With HSE06, we obtain for O at N's lattice site in an m-HfO<sub>2</sub>(001) stack between TiN(111) electrodes (0.8 Å off the electrode's outermost plane at interface 1, site: 6 Ti, 6.3×10¹³ per cm²) (remark: one site in one model; the defect moves or rebonds away from this site) a q<sub>B</sub>(O), the net Bader charge of -1.41 e.